Bi2ScAlO6 in #146, ε_biax = +1.5% in the (0001) plane, all other strains zero by DFT (r2SCAN) -> strain energy per atom 5.673 meV atom⁻¹, average in-plane normal stress (+ tensile, − compressive) 4.661 GPa